DFT results

β-Si3N4, Ge-C pair (GeSi–CN), charge 0, spin 1/2, on the N site with 3 Si at a mean 1.73 Å, about Cs symmetry, nucleus: N with 3 Si at 1.73 Å, 2.85 Å from the atom with the most spin, mean of 2 alike; DD-PBE0 on HSE06 geometries; isotropic ¹⁴N hyperfine coupling a: 2.58 MHz; axial ¹⁴N hyperfine coupling b (A∥ = a + 2b): 0.95 MHz; quadrupole coupling eQVzz/h of ¹⁴N: -2.28 MHz; net spin on the atom (in its Voronoi cell): 0.014 electrons